Computed values

Q: What does HSE06 give for the Ir 4f7/2 core level of LaIr4B4 (P42/n)?
A: The binding energy from the Fermi level is 60.14 eV.